Simulation summary

With LAK on r2SCAN geometries, we obtain for an In atom (bonded to 7 O; to 5 O without the defect; 2.85 Å from the defect) at interstitial H (charge +1; as a hydroxyl; nearest metals Zn at 2.5 Å, In at 2.5 Å, In at 2.8 Å, In at 2.9 Å and Ga at 2.9 Å) in amorphous In-Ga-Zn oxide (In:Ga:Zn = 3:1:2) (remark: such values missed their lab check, which had only other elements; a learned potential made the glass) a QCC C_Q for In-115 of -463 MHz. With DFT (r2SCAN), we obtain for an In atom (bonded to 5 O; to 6 O without the defect; 3.97 Å from the defect) at interstitial H (charge -1; as a hydroxyl; nearest metals In at 2.3 Å, In at 2.7 Å, In at 2.7 Å, In at 2.8 Å and In at 3.1 Å) in amorphous In2O3 (remark: such values missed their lab check, which had only other elements; a learned potential made the glass; it may ionize in a larger cell; metals trap two of the electrons, and in HSE06 such forms are almost never as stable as charge +1; includes a lasting rearrangement of the glass) a QCC C_Q for In-115 of -196 MHz and a ηQ of 0.49. With DFT (r2SCAN), we obtain for an In atom (bonded to 6 O; 3.77 Å from the defect) at an O vacancy with one H 3.7 Å away (charge -1; as H on metal; the missing O was bonded to 4 Zn; the metals nearest to the vacant site are Zn at 1.3 Å, Zn at 1.7 Å, Zn at 1.7 Å, Zn at 2.8 Å and In at 3.3 Å) in amorphous In-Zn-O with In:Zn = 1:3 (remark: such values missed their lab check, which had only other elements; a learned potential made the glass; it may ionize in a larger cell; metals trap two of the electrons, and in HSE06 such forms are almost never as stable as charge +1; includes a lasting rearrangement of the glass) a QCC C_Q for In-115 of -125 MHz and a ηQ of 0.68. Calculations on an In atom (bonded to 6 O at 2.01 to 2.37 Å) in amorphous In-Ga-Zn-O (In:Ga:Zn = 2:3:1) (defect-free, melt-quenched sample 6) with HSE06 on r2SCAN geometries (remark: such values missed their lab check, which had only other elements; a learned potential made the glass) yield a QCC C_Q for In-115 of -327 MHz. With HSE06 on r2SCAN geometries, we obtain for an In atom (bonded to 6 O; 3.96 Å from the defect) at an O vacancy holding two H (charge +2; as one H on metal and a hydroxyl; the missing O was bonded to 3 In and 1 Ga; nearest metals In at 2.1 Å, Ga at 2.2 Å, In at 2.2 Å, In at 2.5 Å and In at 3.4 Å) in amorphous In-Ga-O with In:Ga = 3:1 (remark: such values missed their lab check, which had only other elements; a learned potential made the glass) a QCC C_Q for In-115 of -263 MHz. Calculations on an In atom (bonded to 6 O; 3.79 Å from the defect) at an O vacancy with one H 2.9 Å away (charge -1; as H on metal; the missing O was bonded to 2 In, 1 Ga and 1 Zn; the metals nearest to the vacant site are In at 1.4 Å, Ga at 1.7 Å, In at 2.5 Å, Zn at 2.5 Å and In at 3.6 Å) in amorphous In-Ga-Zn-O (In:Ga:Zn = 3:1:1) with LAK on r2SCAN geometries (remark: such values missed their lab check, which had only other elements; a learned potential made the glass; metals trap two of the electrons, and in HSE06 such forms are almost never as stable as charge +1; the sign means little, as η is near 1) yield a QCC C_Q for In-115 of -98 MHz. Calculations on an In atom (bonded to 7 O at 2.14 to 2.43 Å) in amorphous In-Ga-O with In:Ga = 1:2 (defect-free, melt-quenched sample 3) with DFT (r2SCAN) (remark: such values missed their lab check, which had only other elements; a learned potential made the glass; the sign means little, as η is near 1) yield a QCC C_Q for In-115 of 108 MHz and a ηQ of 0.96. With DFT (r2SCAN), we obtain for an In atom (bonded to 6 O at 2.07 to 2.36 Å) in amorphous In-Ga-O with In:Ga = 2:1 (defect-free, melt-quenched sample 7) (remark: such values missed their lab check, which had only other elements; a learned potential made the glass) a QCC C_Q for In-115 of 303 MHz and a ηQ of 0.82. Calculations on an In atom (bonded to 5 O at 2.12 to 2.18 Å) in amorphous In-Zn-O with In:Zn = 1:5 (defect-free, melt-quenched sample 3) with DFT (r2SCAN) (remark: such values missed their lab check, which had only other elements; a learned potential made the glass; the sign means little, as η is near 1) yield a QCC C_Q for In-115 of 144 MHz and a ηQ of 0.92. With DFT (r2SCAN), we obtain for an In atom (bonded to 6 O; 3.63 Å from the defect) at an O vacancy (charge 0; the missing O was bonded to 3 In and 1 Ga; nearest metals Ga at 1.6 Å, In at 1.8 Å, In at 2.6 Å, In at 2.7 Å and Ga at 3.2 Å) in amorphous In-Ga-Zn-O (In:Ga:Zn = 1:4:1) (remark: such values missed their lab check, which had only other elements; a learned potential made the glass) a QCC C_Q for In-115 of -183 MHz and a ηQ of 0.47. Calculations on an In atom (with a share of the trapped electrons; neighbours O at 2.12, 2.18, 2.20 and 2.32 Å; nearest metal Ga at 2.68 Å; 2.12 Å from the defect) at an O vacancy (charge 0; the missing O was bonded to 2 In, 1 Ga and 1 Zn; nearest metals Ga at 1.5 Å, In at 2.1 Å, In at 2.6 Å, Zn at 2.9 Å and Zn at 3.0 Å) in amorphous In-Ga-Zn oxide (In:Ga:Zn = 3:2:1) with LAK on r2SCAN geometries (remark: such values missed their lab check, which had only other elements; a learned potential made the glass) yield a QCC C_Q for In-115 of -229 MHz and a ηQ of 0.68. Calculations on an In atom (neighbours O at 2.07, 2.13, 2.18 and 2.19 Å; H at 1.85 Å; nearest metal In at 3.15 Å; 1.85 Å from the defect) at an O vacancy holding two H (charge 0; as two H on metals; the missing O was bonded to 3 In; nearest metals In at 2.0 Å, In at 2.1 Å, In at 2.2 Å, In at 3.3 Å and Zn at 3.3 Å) in amorphous In-Zn-O with In:Zn = 5:1 with LAK on r2SCAN geometries (remark: such values missed their lab check, which had only other elements; a learned potential made the glass) yield a QCC C_Q for In-115 of 136 MHz and a ηQ of 0.78.